First-principles data

According to r2SCAN+U and HSE06, MnCrF4 (space group P2_1/c, monoclinic) has a frequency of the strongest IR mode of 398 cm^-1, an IIR of the strongest band of 262 km/mol, a ΣI_IR of 1512 km/mol and a max. polar LO freq. of 589 cm^-1. According to r2SCAN+U and HSE06, Zn2FeV3O8 (space group R-3m, rhombohedral) has a frequency of the strongest IR mode of 422 cm^-1, an IIR of the strongest band of 4518 km/mol, a ΣI_IR of 10552 km/mol and a max. polar LO freq. of 689 cm^-1. According to DFT (r2SCAN), aluminium arsenate (space group I-4, tetragonal) has a frequency of the strongest IR mode of 935 cm^-1, an IIR of the strongest band of 1566 km/mol, a ΣI_IR of 3595 km/mol and a max. polar LO freq. of 1036 cm^-1. According to DFT (r2SCAN), AgPO4 (space group C2/c, monoclinic) has a frequency of the strongest IR mode of 950 cm^-1, an IIR of the strongest band of 2047 km/mol, a ΣI_IR of 6185 km/mol and a max. polar LO freq. of 1095 cm^-1. At the DFT (r2SCAN) level, YSnF7 (space group P2_1, monoclinic) shows a frequency of the strongest IR mode of 563 cm^-1, an IIR of the strongest band of 372 km/mol, a ΣI_IR of 2581 km/mol and a max. polar LO freq. of 646 cm^-1. At the r2SCAN and HSE06 level, MnMo2S4 (space group C2/m, monoclinic) shows a frequency of the strongest IR mode of 238 cm^-1, an IIR of the strongest band of 279 km/mol, a ΣI_IR of 1133 km/mol and a max. polar LO freq. of 426 cm^-1. At the r2SCAN+U+rVV10 and HSE06 level, CoTa2F12 (space group P-1, triclinic) shows a frequency of the strongest IR mode of 555 cm^-1, an IIR of the strongest band of 958 km/mol, a ΣI_IR of 4209 km/mol and a max. polar LO freq. of 742 cm^-1. At the r2SCAN+U and HSE06 level, beta-manganese tetraborate shows a frequency of the strongest IR mode of 1154 cm^-1, an IIR of the strongest band of 2009 km/mol, a ΣI_IR of 11953 km/mol and a max. polar LO freq. of 1363 cm^-1. According to r2SCAN+U and HSE06, AgCr(SO4)2 (space group C2/m, monoclinic) has a frequency of the strongest IR mode of 972 cm^-1, an IIR of the strongest band of 3274 km/mol, a ΣI_IR of 9866 km/mol and a max. polar LO freq. of 1285 cm^-1. At the r2SCAN+rVV10 and r2SCAN level, Ba2Te3O8 (space group C2/c, monoclinic) shows a frequency of the strongest IR mode of 249 cm^-1, an IIR of the strongest band of 899 km/mol, a ΣI_IR of 6682 km/mol and a max. polar LO freq. of 783 cm^-1. At the DFT (r2SCAN) level, BaWO4 (space group I41/amd) shows a frequency of the strongest IR mode of 828 cm^-1, an IIR of the strongest band of 1665 km/mol, a ΣI_IR of 3148 km/mol and a max. polar LO freq. of 913 cm^-1. According to DFT (r2SCAN), Mg2AlTaN4 (space group Pmn2_1, orthorhombic) has a frequency of the strongest IR mode of 647 cm^-1, an IIR of the strongest band of 2305 km/mol, a ΣI_IR of 8311 km/mol and a max. polar LO freq. of 875 cm^-1.